First-principles data

We ran rev-vdW-DF2 on HCHO adsorbed on Ru(0001) precovered with 1.3 hfac per nm² (1.59 nm² cell, hfac: hexafluoroacetylacetonate) and found that its shortest bond from adsorbate C to surface Ru is 2.14 Å, its shortest bond from adsorbate O to surface Ru is 2.12 Å, its C-H bond length within the adsorbate is 1.10 Å and its C-O bond length within the adsorbate is 1.41 Å.